When Ta3NbPt5 (space group Imm2) is calculated with PET-OMat-S (machine-learned potential), the Hill-averaged shear modulus G<sub>H</sub> is 69.48 GPa, the isotropic Young's modulus in the Voigt–Reuss–Hill (VRH) scheme is 188.8 GPa, the ω<sub>max</sub>(Γ) of the simulation cell is 209.0 cm-1, the mixing energy relative to Ta<sub>4</sub>Pt<sub>5</sub> and Nb<sub>4</sub>Pt<sub>5</sub> in the I4/mmm structure is -1.187 meV atom⁻¹, the VRH Poisson's ratio is 0.359 and the polycrystalline longitudinal sound velocity is 4.195 km s⁻¹.
We ran PET-OMat-S (machine-learned potential) on LaFe2Si (space group R-3m) and found that its Hill-averaged shear modulus G<sub>H</sub> is 39.14 GPa, its isotropic Young's modulus in the Voigt–Reuss–Hill (VRH) scheme is 102.9 GPa, its elastic stiffness coefficient c<sub>11</sub> is 200.7 GPa, its elastic stiffness coefficient c<sub>12</sub> is 77.92 GPa, its elastic stiffness coefficient c<sub>13</sub> is 40.81 GPa and its elastic stiffness coefficient c<sub>33</sub> is 137.2 GPa.
We ran PET-OMat-S (machine-learned potential) on yttrium zirconium bismuth antimonide (Y<sub>4</sub>Zr<sub>4</sub>BiSb<sub>3</sub>) (space group Amm2, #38) and found that its Hill-averaged shear modulus G<sub>H</sub> is 39.10 GPa, its isotropic Young's modulus in the Voigt–Reuss–Hill (VRH) scheme is 100.5 GPa, its ω<sub>max</sub>(Γ) of the simulation cell is 211.1 cm-1, its mixing energy relative to YZrSb and YZrBi in the I4/mmm structure is 1.273 meV atom⁻¹, its VRH Poisson's ratio is 0.285 and its polycrystalline longitudinal sound velocity is 4.317 km s⁻¹.
We ran MACE-MPA-0+D3(BJ) (machine-learned potential) on ordered In<sub>0.5</sub>Al<sub>0.25</sub>Ga<sub>0.25</sub>Se<sub>0.75</sub>Te<sub>0.25</sub> (space group Pm, #6) and found that its Hill-averaged shear modulus G<sub>H</sub> is 13.13 GPa, its isotropic Young's modulus in the Voigt–Reuss–Hill (VRH) scheme is 32.71 GPa, its ω<sub>max</sub>(Γ) of the simulation cell is 321.5 cm-1, its mixing energy relative to In<sub>2</sub>Ga<sub>2</sub>Se<sub>3</sub>Te and In<sub>2</sub>Al<sub>2</sub>Se<sub>3</sub>Te in the Pm structure is -0.987 meV atom⁻¹ and its VRH Poisson's ratio is 0.245.
When Mg8SeTe7 (space group Pmm2) is calculated with HSE06 hybrid DFT, the Hill-averaged shear modulus G<sub>H</sub> is 13.93 GPa, the isotropic Young's modulus in the Voigt–Reuss–Hill (VRH) scheme is 37.25 GPa, the VRH Poisson's ratio is 0.337, the polycrystalline longitudinal sound velocity is 3.918 km s⁻¹, the transverse wave speed c<sub>T</sub> in a polycrystalline solid is 1.941 km s⁻¹ and the elastic Debye temperature θ<sub>D</sub> is 202.7 K.
We ran SevenNet-0 (machine-learned potential) on ordered AgGe<sub>2</sub>As<sub>1.5</sub>P<sub>1.5</sub> (space group P1, #1) and found that its Hill-averaged shear modulus G<sub>H</sub> is 12.25 GPa, its isotropic Young's modulus in the Voigt–Reuss–Hill (VRH) scheme is 33.90 GPa, its ω<sub>max</sub>(Γ) of the simulation cell is 325.2 cm-1, its mixing energy relative to AgGe<sub>2</sub>P<sub>3</sub> and AgGe<sub>2</sub>As<sub>3</sub> in the Cc structure is -10.76 meV atom⁻¹, its VRH Poisson's ratio is 0.384 and its polycrystalline longitudinal sound velocity is 3.602 km s⁻¹.
We ran PET-MAD-S 1.6+D3(BJ) (machine-learned potential) on ordered Hf<sub>0.8</sub>Zr<sub>0.2</sub>S<sub>0.2</sub>Se<sub>1.8</sub> (space group Cm, #8) and found that its Hill-averaged shear modulus G<sub>H</sub> is 22.74 GPa, its isotropic Young's modulus in the Voigt–Reuss–Hill (VRH) scheme is 55.89 GPa, its ω<sub>max</sub>(Γ) of the simulation cell is 299.0 cm-1, its mixing energy relative to Hf<sub>5</sub>SSe<sub>9</sub> and Zr<sub>5</sub>SSe<sub>9</sub> in the Cm structure is 0.802 meV atom⁻¹ and its VRH Poisson's ratio is 0.229.
We ran PET-OMat-S (machine-learned potential) on Ru2CoNiGe4 (space group Cm) and found that its Hill-averaged shear modulus G<sub>H</sub> is 66.06 GPa, its isotropic Young's modulus in the Voigt–Reuss–Hill (VRH) scheme is 173.7 GPa, its VRH Poisson's ratio is 0.315, its polycrystalline longitudinal sound velocity is 5.288 km s⁻¹, its transverse wave speed c<sub>T</sub> in a polycrystalline solid is 2.748 km s⁻¹ and its elastic Debye temperature θ<sub>D</sub> is 375.6 K.
When lanthanum indium selenide (LaInSe<sub>2</sub>) (space group R-3m, #166) is calculated with DFT (PBEsol), the Hill-averaged shear modulus G<sub>H</sub> is 19.70 GPa, the isotropic Young's modulus in the Voigt–Reuss–Hill (VRH) scheme is 50.49 GPa, the elastic stiffness coefficient c<sub>11</sub> is 63.77 GPa, the elastic stiffness coefficient c<sub>12</sub> is 20.57 GPa, the elastic stiffness coefficient c<sub>13</sub> is 29.13 GPa and the elastic stiffness coefficient c<sub>33</sub> is 61.53 GPa.
When Ag<sub>2</sub>In<sub>4</sub>AsPTe<sub>4</sub> (space group C222, #21) is calculated with BEEF-vdW, the Hill-averaged shear modulus G<sub>H</sub> is 14.54 GPa, the isotropic Young's modulus in the Voigt–Reuss–Hill (VRH) scheme is 38.63 GPa, the ω<sub>max</sub>(Γ) of the simulation cell is 269.3 cm-1, the mixing energy relative to AgIn<sub>2</sub>AsTe<sub>2</sub> and AgIn<sub>2</sub>PTe<sub>2</sub> in the I-4m2 structure is 0.075 meV atom⁻¹, the VRH Poisson's ratio is 0.329 and the polycrystalline longitudinal sound velocity is 3.264 km s⁻¹.
When intermetallic Ca<sub>5</sub>YAg<sub>3</sub> (space group Amm2, #38) is calculated with PET-OMat-S (machine-learned potential), the Hill-averaged shear modulus G<sub>H</sub> is 11.49 GPa, the isotropic Young's modulus in the Voigt–Reuss–Hill (VRH) scheme is 30.73 GPa, the ω<sub>max</sub>(Γ) of the simulation cell is 198.6 cm-1, the mixing energy relative to Ca<sub>2</sub>Ag and Y<sub>2</sub>Ag in the P-62m structure is 30.50 meV atom⁻¹, the VRH Poisson's ratio is 0.338 and the polycrystalline longitudinal sound velocity is 3.540 km s⁻¹.
We ran PET-OMat-S (machine-learned potential) on Fe2CoPt2Ni (space group P4mm) and found that its Hill-averaged shear modulus G<sub>H</sub> is 88.71 GPa, its isotropic Young's modulus in the Voigt–Reuss–Hill (VRH) scheme is 200.3 GPa, its elastic stiffness coefficient c<sub>11</sub> is 240.3 GPa, its elastic stiffness coefficient c<sub>12</sub> is -34.30 GPa, its elastic stiffness coefficient c<sub>13</sub> is 54.80 GPa and its elastic stiffness coefficient c<sub>33</sub> is 180.6 GPa.
When Ta<sub>2</sub>Si<sub>3</sub>C<sub>5</sub> (space group Cm, #8) is calculated with PET-OMat-S (machine-learned potential), the Hill-averaged shear modulus G<sub>H</sub> is 75.97 GPa, the isotropic Young's modulus in the Voigt–Reuss–Hill (VRH) scheme is 201.4 GPa, the ω<sub>max</sub>(Γ) of the simulation cell is 771.3 cm-1, the VRH Poisson's ratio is 0.326, the polycrystalline longitudinal sound velocity is 6.461 km s⁻¹ and the transverse wave speed c<sub>T</sub> in a polycrystalline solid is 3.284 km s⁻¹.
When intermetallic MnGaIn (space group Amm2, #38) is calculated with MACE-MPA-0 (machine-learned potential), the Hill-averaged shear modulus G<sub>H</sub> is 41.51 GPa, the isotropic Young's modulus in the Voigt–Reuss–Hill (VRH) scheme is 103.0 GPa, the VRH Poisson's ratio is 0.240, the polycrystalline longitudinal sound velocity is 4.181 km s⁻¹, the transverse wave speed c<sub>T</sub> in a polycrystalline solid is 2.445 km s⁻¹ and the elastic Debye temperature θ<sub>D</sub> is 302.0 K.
When LiLuS2 (space group I41/amd) is calculated with optB88-vdW, the Hill-averaged shear modulus G<sub>H</sub> is 44.53 GPa, the isotropic Young's modulus in the Voigt–Reuss–Hill (VRH) scheme is 107.3 GPa, the elastic stiffness coefficient c<sub>11</sub> is 167.4 GPa, the elastic stiffness coefficient c<sub>12</sub> is 32.41 GPa, the elastic stiffness coefficient c<sub>13</sub> is 24.22 GPa and the elastic stiffness coefficient c<sub>33</sub> is 81.63 GPa.
When Cs<sub>2</sub>TiClBr<sub>5</sub> (space group I4mm, #107) is calculated with DFT (PBEsol), the Hill-averaged shear modulus G<sub>H</sub> is 6.12 GPa, the isotropic Young's modulus in the Voigt–Reuss–Hill (VRH) scheme is 15.55 GPa, the elastic stiffness coefficient c<sub>11</sub> is 20.18 GPa, the elastic stiffness coefficient c<sub>12</sub> is 5.01 GPa and the elastic stiffness coefficient c<sub>13</sub> is 8.43 GPa.
We ran DFT (PBEsol) on cesium cadmium thallium chloride (CsCdTlCl<sub>6</sub>) (space group P312, #149) and found that its Hill-averaged shear modulus G<sub>H</sub> is 5.41 GPa, its isotropic Young's modulus in the Voigt–Reuss–Hill (VRH) scheme is 14.51 GPa, its elastic stiffness coefficient c<sub>11</sub> is 28.70 GPa, its elastic stiffness coefficient c<sub>12</sub> is 15.77 GPa and its elastic stiffness coefficient c<sub>13</sub> is 10.72 GPa.
We ran SevenNet-0 (machine-learned potential) on intermetallic LaNiPt<sub>3</sub>Ga<sub>6</sub> (space group P-6m2, #187) and found that its Hill-averaged shear modulus G<sub>H</sub> is 21.17 GPa, its isotropic Young's modulus in the Voigt–Reuss–Hill (VRH) scheme is 59.86 GPa, its elastic stiffness coefficient c<sub>11</sub> is 143.1 GPa, its elastic stiffness coefficient c<sub>12</sub> is 100.4 GPa, its elastic stiffness coefficient c<sub>13</sub> is 106.1 GPa and its elastic stiffness coefficient c<sub>33</sub> is 135.4 GPa.
We ran PET-OMAD-S (machine-learned potential) on ordered Nb<sub>2</sub>CSi<sub>0.5</sub>Ge<sub>0.5</sub> (space group P-6m2, #187) and found that its Hill-averaged shear modulus G<sub>H</sub> is 101.7 GPa, its isotropic Young's modulus in the Voigt–Reuss–Hill (VRH) scheme is 258.7 GPa, its elastic stiffness coefficient c<sub>11</sub> is 284.6 GPa, its elastic stiffness coefficient c<sub>12</sub> is 123.1 GPa, its elastic stiffness coefficient c<sub>13</sub> is 151.0 GPa and its elastic stiffness coefficient c<sub>33</sub> is 287.1 GPa.
When ordered Ga<sub>0.2</sub>Al<sub>0.8</sub>As<sub>0.4</sub>Sb<sub>0.6</sub> (space group Cm, #8) is calculated with MACE-MPA-0 (machine-learned potential), the Hill-averaged shear modulus G<sub>H</sub> is 27.43 GPa, the isotropic Young's modulus in the Voigt–Reuss–Hill (VRH) scheme is 71.16 GPa, the VRH Poisson's ratio is 0.297, the theoretical Vickers hardness (H<sub>v</sub>, empirical model) is 4.143 GPa, the polycrystalline longitudinal sound velocity is 4.725 km s⁻¹ and the transverse wave speed c<sub>T</sub> in a polycrystalline solid is 2.539 km s⁻¹.
When ordered In<sub>0.5</sub>Al<sub>0.5</sub>As<sub>0.125</sub>P<sub>0.625</sub>Sb<sub>0.25</sub> (space group P1, #1) is calculated with SevenNet-l3i5+D3(BJ) (machine-learned potential), the Hill-averaged shear modulus G<sub>H</sub> is 28.44 GPa, the isotropic Young's modulus in the Voigt–Reuss–Hill (VRH) scheme is 74.11 GPa, the ω<sub>max</sub>(Γ) of the simulation cell is 424.1 cm-1, the mixing energy relative to In<sub>2</sub>Al<sub>2</sub>P<sub>3</sub>Sb and In<sub>2</sub>Al<sub>2</sub>As<sub>3</sub>Sb in the Cm structure is 2.993 meV atom⁻¹, the VRH Poisson's ratio is 0.303 and the theoretical Vickers hardness (H<sub>v</sub>, empirical model) is 4.295 GPa.
We ran PET-OMat-S (machine-learned potential) on ordered Co<sub>3</sub>Ga<sub>2</sub>Sn<sub>0.5</sub>Ge<sub>1.5</sub> (space group C2, #5) and found that its Hill-averaged shear modulus G<sub>H</sub> is 51.33 GPa, its isotropic Young's modulus in the Voigt–Reuss–Hill (VRH) scheme is 135.7 GPa, its ω<sub>max</sub>(Γ) of the simulation cell is 289.5 cm-1, its mixing energy relative to Co<sub>3</sub>Ga<sub>2</sub>Ge<sub>2</sub> and Co<sub>3</sub>Ga<sub>2</sub>Sn<sub>2</sub> in the Immm structure is 8.620 meV atom⁻¹, its VRH Poisson's ratio is 0.322 and its polycrystalline longitudinal sound velocity is 4.865 km s⁻¹.
When Ga2Te2Se (space group Cc) is calculated with PET-OMat-S+D3(BJ) (machine-learned potential), the Hill-averaged shear modulus G<sub>H</sub> is 18.93 GPa, the isotropic Young's modulus in the Voigt–Reuss–Hill (VRH) scheme is 46.51 GPa, the ω<sub>max</sub>(Γ) of the simulation cell is 262.8 cm-1, the mixing energy relative to Ga<sub>2</sub>Se<sub>3</sub> and Ga<sub>2</sub>Te<sub>3</sub> in the Cc structure is 2.211 meV atom⁻¹, the VRH Poisson's ratio is 0.229 and the polycrystalline longitudinal sound velocity is 3.145 km s⁻¹.
When tantalum chromium oxide (Ta<sub>2</sub>Cr<sub>2</sub>O<sub>11</sub>) (space group R-3m, #166) is calculated with PET-OMat-S+D3(BJ) (machine-learned potential), the Hill-averaged shear modulus G<sub>H</sub> is 33.66 GPa, the isotropic Young's modulus in the Voigt–Reuss–Hill (VRH) scheme is 79.06 GPa, the elastic stiffness coefficient c<sub>11</sub> is 162.4 GPa, the elastic stiffness coefficient c<sub>12</sub> is 52.20 GPa, the elastic stiffness coefficient c<sub>13</sub> is 18.84 GPa and the elastic stiffness coefficient c<sub>33</sub> is 22.48 GPa.